Relaxed structures from a DFT study of atomic I adsorbed on Si-terminated TaSi2(10-12) precovered with 7.9 CH3O per nm²

They can include metastable forms and reference structures, such as a clean host or a free molecule. Learned potentials proposed many of the starting structures, and made any amorphous part.

A slab (C12H36IO12Si60Ta27), relaxed in rev-vdW-DF2 with the first 45 atoms held:
148
Lattice="14.3049 0 0 -4.6427 10.6756 0 0 0 25" pbc="T T F"
Si 10.787 1.638 6
Si 6.519 2.264 6.038
Si -0.298 5.197 6
Si 9.74 5.822 6.038
Si 2.923 8.755 6
Si -1.344 9.381 6.038
Si 13.721 0.529 6.488
Si 2.636 4.087 6.488
Si 5.857 7.646 6.488
Ta 8.317 0.564 6.88
Si 4.068 1.101 6.86
Ta 11.538 4.123 6.88
Si 7.289 4.66 6.86
Ta 0.454 7.681 6.88
Si 10.509 8.218 6.86
Ta 0.257 3.004 7.31
Ta 3.478 6.563 7.31
Ta 6.698 10.121 7.31
Ta 1.67 0.107 7.74
Ta 4.891 3.665 7.74
Ta 8.112 7.224 7.74
Si 9.069 3.049 7.759
Si -2.015 6.607 7.759
Si 1.205 10.166 7.759
Si 12.182 1.921 8.132
Si 1.098 5.48 8.132
Si 4.319 9.038 8.132
Si 6.761 2.045 8.581
Si 2.493 2.671 8.62
Si 9.981 5.604 8.581
Si 5.714 6.229 8.62
Si -1.103 9.162 8.581
Si 8.935 9.788 8.62
Si 9.695 0.936 9.069
Si -1.389 4.494 9.069
Si 1.831 8.053 9.069
Si 0.042 1.508 9.442
Si 3.263 5.067 9.442
Si 6.483 8.625 9.442
Ta 4.291 0.971 9.461
Ta 7.512 4.53 9.461
Ta 10.733 8.088 9.461
Ta 10.536 3.411 9.891
Ta -0.548 6.97 9.891
Ta 2.672 10.528 9.891
Si 5.034 3.438 10.297
Ta 0.861 4.059 10.303
Ta 4.064 7.638 10.298
Si -2.824 10.55 10.331
Ta 11.949 0.551 10.367
Si 8.31 7.04 10.352
Si 8.118 2.33 10.662
Si 11.373 5.859 10.717
Si 0.319 9.428 10.766
Si 2.716 2.441 11.202
Si 12.799 3.087 11.155
Si 5.915 6.041 11.228
Si 1.682 6.658 11.163
Si 9.151 9.556 11.205
Si 4.934 10.189 11.152
Si 5.676 1.405 11.632
Si -2.139 8.491 11.735
Si 8.869 4.932 11.776
Ta 0.312 1.345 12.016
Si 10.199 1.868 11.989
Ta 3.513 4.969 11.966
Ta 6.697 8.535 12.042
Si -0.772 5.521 12.093
Si 2.482 9.021 12.121
Ta 3.423 0.271 12.398
Ta 6.5 3.835 12.377
Ta 9.811 7.346 12.518
Ta 7.864 0.818 12.776
Si 1.203 4.225 12.819
Ta 11.115 4.312 12.872
Si 4.263 7.437 12.893
Ta 0.111 8.025 13.002
Si 12.23 1.863 13.168
Si 4.179 2.72 13.177
Si 7.385 6.394 13.221
Si 8.725 3.078 13.447
Si -3.658 9.868 13.399
Si 7.982 10.234 13.628
O 0.742 2.812 13.701
Si -2.286 6.694 13.702
Si 4.996 9.815 13.738
Si 2.053 6.363 13.774
O 6.573 5.207 14.218
Si 4.965 0.093 14.508
O 6.605 0.749 14.614
O 9.73 3.858 14.609
O 12.001 5.217 14.696
O -1.249 7.578 14.716
O 0.793 9.15 14.833
H 1.96 1.772 15.008
C 1.158 2.521 15.043
O -3.028 9.862 14.966
H -0.285 5.111 15.26
O 8.07 10.11 15.307
H -1.261 3.612 15.441
H 3.882 4.75 15.387
O 2.125 5.866 15.411
O 5.012 9.559 15.411
H 1.504 3.442 15.531
C -1.268 4.706 15.543
I 9.245 7.038 15.476
H 0.291 2.116 15.582
C 6.599 4.865 15.606
H 5.231 7.496 15.551
H 2.741 9.087 15.592
H 4.033 2.479 15.84
H 5.862 4.064 15.752
H 8.206 0.737 15.926
C 7.197 1.166 15.859
H 7.251 2.264 15.866
H 10.831 2.607 15.859
C 10.084 3.409 15.928
H 7.599 4.52 15.902
C 1.716 8.836 15.9
O 4.398 0.433 16.069
C 3.248 5.324 16.084
C -1.251 7.75 16.147
H 1.645 7.768 16.119
C 5.498 8.416 16.102
H 12.726 1.336 16.177
H 6.336 5.742 16.214
H 6.593 8.453 16.205
C 12.291 0.328 16.314
H 11.192 0.417 16.322
C -3.415 10.151 16.296
H 0.56 0.342 16.359
H 9.189 3.033 16.442
H -1.101 8.809 16.374
H 10.483 4.272 16.476
H 3.852 6.126 16.541
H -2.221 7.414 16.537
C 4.102 1.698 16.621
H -1.492 4.982 16.587
H -0.437 7.152 16.581
H 6.592 0.821 16.706
H -3.936 9.291 16.744
H 1.431 9.419 16.788
H 2.898 4.655 16.888
H -2.501 10.363 16.872
H 5.025 8.387 17.098
H 3.138 1.654 17.155
H 4.882 2 17.344
H 7.985 10.61 17.288

A slab (C12H36IO12Si60Ta27), relaxed in rev-vdW-DF2 with the first 45 atoms held:
148
Lattice="14.3049 0 0 -4.6427 10.6756 0 0 0 25" pbc="T T F"
Si 10.787 1.638 6
Si 6.519 2.264 6.038
Si -0.298 5.197 6
Si 9.74 5.822 6.038
Si 2.923 8.755 6
Si -1.344 9.381 6.038
Si 13.721 0.529 6.488
Si 2.636 4.087 6.488
Si 5.857 7.646 6.488
Ta 8.317 0.564 6.88
Si 4.068 1.101 6.86
Ta 11.538 4.123 6.88
Si 7.289 4.66 6.86
Ta 0.454 7.681 6.88
Si 10.509 8.218 6.86
Ta 0.257 3.004 7.31
Ta 3.478 6.563 7.31
Ta 6.698 10.121 7.31
Ta 1.67 0.107 7.74
Ta 4.891 3.665 7.74
Ta 8.112 7.224 7.74
Si 9.069 3.049 7.759
Si -2.015 6.607 7.759
Si 1.205 10.166 7.759
Si 12.182 1.921 8.132
Si 1.098 5.48 8.132
Si 4.319 9.038 8.132
Si 6.761 2.045 8.581
Si 2.493 2.671 8.62
Si 9.981 5.604 8.581
Si 5.714 6.229 8.62
Si -1.103 9.162 8.581
Si 8.935 9.788 8.62
Si 9.695 0.936 9.069
Si -1.389 4.494 9.069
Si 1.831 8.053 9.069
Si 0.042 1.508 9.442
Si 3.263 5.067 9.442
Si 6.483 8.625 9.442
Ta 4.291 0.971 9.461
Ta 7.512 4.53 9.461
Ta 10.733 8.088 9.461
Ta 10.536 3.411 9.891
Ta -0.548 6.97 9.891
Ta 2.672 10.528 9.891
Si 5.054 3.448 10.324
Ta 0.863 4.091 10.29
Si 8.282 6.998 10.322
Ta 4.087 7.635 10.297
Si -2.808 10.547 10.287
Ta 11.946 0.519 10.357
Si 8.193 2.313 10.698
Si 11.4 5.877 10.711
Si 0.307 9.433 10.703
Si 12.798 3.079 11.092
Si 9.194 9.525 11.079
Si 2.702 2.457 11.237
Si 5.913 5.997 11.218
Si 1.646 6.648 11.27
Si 4.904 10.205 11.283
Si 5.636 1.374 11.759
Si 8.856 4.931 11.776
Si -2.214 8.457 11.752
Ta 0.302 1.413 11.967
Ta 3.457 4.979 11.968
Ta 6.723 8.545 11.998
Si 10.388 1.92 12.077
Si -0.694 5.482 12.132
Si 2.439 9.062 12.115
Ta 3.313 0.208 12.311
Ta 6.511 3.786 12.436
Ta 9.713 7.363 12.459
Ta 7.9 0.862 12.823
Ta 11.162 4.383 12.819
Si 1.124 3.785 12.912
Si 4.117 7.469 12.89
Ta 0.045 8.02 12.885
Si 8.045 10.573 13.043
Si 7.351 6.397 13.214
Si 4.115 2.819 13.273
Si -3.714 9.912 13.296
Si 12.795 2.538 13.472
Si 8.816 3.13 13.486
Si -2.3 6.705 13.519
Si 0.915 10.477 13.725
Si 5.376 9.049 14.096
O 6.543 5.196 14.189
Si 2.511 5.715 14.218
O 1.449 7.077 14.528
O 4.415 10.485 14.454
O 12.523 1.022 14.564
O 9.844 3.988 14.612
O 1.235 4.472 14.653
O -1.3 7.541 14.654
O 3.786 2.714 14.93
H 1.809 2.076 15.041
O -3.372 9.814 14.951
H -0.688 5.062 15.24
O 5.226 0.047 15.395
H 3.028 0.813 15.356
I 9.047 7.218 15.415
C 2.79 1.88 15.498
H 10.746 1.366 15.585
C 6.502 4.784 15.56
O 3.433 5.671 15.607
O 5.92 8.72 15.633
H 5.616 4.144 15.668
C 0.195 4.557 15.655
C 8.614 0.08 15.794
H 0.396 0.832 15.82
C 11.746 0.966 15.773
H 8.305 1.134 15.828
H 7.41 4.212 15.81
C 1.689 7.798 15.754
H 2.737 8.132 15.782
H 1.027 8.666 15.787
H 6.268 1.787 15.914
H -0.072 3.532 15.955
C 10.109 3.849 16.014
C -1.497 7.887 16.037
H 3.111 10.121 16.037
C -3.997 10.457 16.044
H 7.042 10.595 16.095
H 11.185 3.672 16.151
H 6.434 5.662 16.211
H -1.183 8.929 16.182
H -2.558 7.779 16.29
H 9.381 9.93 16.324
C 5.673 0.976 16.366
H 9.533 3.007 16.43
H 4.782 7.159 16.409
H 12.258 1.571 16.537
H 9.821 4.782 16.518
H 0.587 5.105 16.52
H 4.781 10.579 16.512
H 2.731 2.089 16.58
H 1.498 7.156 16.628
H -0.89 7.214 16.663
C 5.417 7.99 16.74
H 2.61 4.154 16.789
H 4.804 1.426 16.867
C 3.244 5.047 16.86
H -3.304 10.425 16.903
H 6.275 0.459 17.135
H 4.225 4.734 17.254
H 6.279 7.601 17.307
H 4.832 8.644 17.414
H 2.795 5.752 17.586

A slab (C12H36O12Si60Ta27), relaxed in rev-vdW-DF2 with the first 45 atoms held:
147
Lattice="14.3049 0 0 -4.6427 10.6756 0 0 0 25" pbc="T T F"
Si 10.787 1.638 6
Si 6.519 2.264 6.038
Si -0.298 5.197 6
Si 9.74 5.822 6.038
Si 2.923 8.755 6
Si -1.344 9.381 6.038
Si 13.721 0.529 6.488
Si 2.636 4.087 6.488
Si 5.857 7.646 6.488
Ta 8.317 0.564 6.88
Si 4.068 1.101 6.86
Ta 11.538 4.123 6.88
Si 7.289 4.66 6.86
Ta 0.454 7.681 6.88
Si 10.509 8.218 6.86
Ta 0.257 3.004 7.31
Ta 3.478 6.563 7.31
Ta 6.698 10.121 7.31
Ta 1.67 0.107 7.74
Ta 4.891 3.665 7.74
Ta 8.112 7.224 7.74
Si 9.069 3.049 7.759
Si -2.015 6.607 7.759
Si 1.205 10.166 7.759
Si 12.182 1.921 8.132
Si 1.098 5.48 8.132
Si 4.319 9.038 8.132
Si 6.761 2.045 8.581
Si 2.493 2.671 8.62
Si 9.981 5.604 8.581
Si 5.714 6.229 8.62
Si -1.103 9.162 8.581
Si 8.935 9.788 8.62
Si 9.695 0.936 9.069
Si -1.389 4.494 9.069
Si 1.831 8.053 9.069
Si 0.042 1.508 9.442
Si 3.263 5.067 9.442
Si 6.483 8.625 9.442
Ta 4.291 0.971 9.461
Ta 7.512 4.53 9.461
Ta 10.733 8.088 9.461
Ta 10.536 3.411 9.891
Ta -0.548 6.97 9.891
Ta 2.672 10.528 9.891
Si 5.04 3.438 10.302
Ta 0.856 4.061 10.311
Si 8.289 7.024 10.33
Ta 4.071 7.638 10.303
Si -2.818 10.55 10.334
Ta 11.945 0.553 10.366
Si 8.116 2.332 10.669
Si 11.378 5.861 10.723
Si 0.32 9.43 10.776
Si 2.72 2.444 11.202
Si 12.795 3.097 11.166
Si 5.922 6.051 11.248
Si 1.682 6.647 11.165
Si 9.172 9.595 11.171
Si 4.934 10.187 11.153
Si 5.674 1.403 11.638
Si 8.891 4.925 11.745
Si -2.123 8.469 11.707
Ta 0.309 1.348 12.021
Si 10.204 1.876 12.002
Ta 3.52 4.964 11.973
Ta 6.723 8.549 12.045
Si -0.801 5.539 12.128
Si 2.483 9.02 12.125
Ta 3.413 0.269 12.393
Ta 6.508 3.84 12.385
Ta 9.796 7.401 12.44
Ta 7.862 0.822 12.783
Si 1.196 4.205 12.821
Ta 11.102 4.345 12.895
Si 4.276 7.442 12.903
Ta 0.114 7.999 12.995
Si 12.238 1.897 13.178
Si 4.175 2.712 13.189
Si 7.463 6.366 13.171
Si -3.626 9.844 13.434
Si 8.723 3.085 13.456
Si 8.073 10.23 13.558
O 0.721 2.807 13.722
Si 4.995 9.82 13.73
Si 2.063 6.341 13.775
Si -2.432 6.774 13.802
O 6.625 5.279 14.255
Si 4.939 0.051 14.508
O 6.564 0.764 14.611
O 9.697 3.903 14.627
O -1.263 7.629 14.723
O 11.933 5.269 14.77
O 0.848 9.122 14.801
H 2.064 1.897 15.004
C 1.151 2.499 15.06
O -3.239 10.094 15.066
H -0.317 5.105 15.182
O 8.049 10.043 15.242
H -1.293 3.611 15.346
H 3.976 4.778 15.342
O 2.175 5.84 15.412
O 5.056 9.586 15.407
H 0.363 1.902 15.538
C -1.283 4.696 15.515
H 2.818 9.184 15.498
H 1.323 3.433 15.613
H 5.084 7.522 15.64
C 6.842 5.109 15.659
C 7.119 1.24 15.849
H 7.156 2.34 15.812
C 1.824 8.862 15.832
H 10.87 2.754 15.912
H 7.894 4.873 15.867
H 11.278 0.683 16.012
H 8.136 0.834 15.956
H 4 2.35 16.025
C 10.047 3.48 15.954
H 6.196 4.289 16.005
H 1.833 7.791 16.047
H 6.632 8.358 15.996
H 10.388 8.367 16.039
O 4.381 0.291 16.084
C 3.301 5.272 16.064
C -1.034 7.615 16.148
C 5.534 8.431 16.077
C 12.292 0.304 16.22
H 6.572 6.034 16.187
C -3.611 9.41 16.247
H 12.99 1.159 16.285
H 9.176 3.015 16.436
H -0.143 7.014 16.368
H 10.357 4.368 16.522
H -0.885 8.646 16.484
H -1.426 4.91 16.586
H 3.862 6.052 16.607
H -1.911 7.18 16.645
H 6.501 0.919 16.697
C 3.944 1.48 16.706
H 1.531 9.418 16.735
H 9.853 9.918 16.737
H 2.953 4.525 16.797
H -2.754 9.415 16.935
H 2.9 1.363 17.044
H 5.242 8.5 17.139
H 7.636 10.472 17.2
H 4.573 1.693 17.59
